Computed values

RuTaWV in F-43m was studied in LDA (remark: doubtful), where its average Fermi velocity equals 3.272 10⁵ m/s. Within LAK, BiGa2Sr in P4/mmm (in the SrSn2Bi lattice) (remark: doubtful) is found to have an average Fermi velocity of 6.156 10⁵ m/s. TiAlC2 in P3m1 (on the lattice of WAlC2) was studied in r2SCAN, where its average Fermi velocity equals 1.683 10⁵ m/s and its spin polarisation near the Fermi level equals -92.91 %. Within HSE06, AlCaSr2 in P4mm (remark: doubtful) is found to have an average Fermi velocity of 3.839 10⁵ m/s.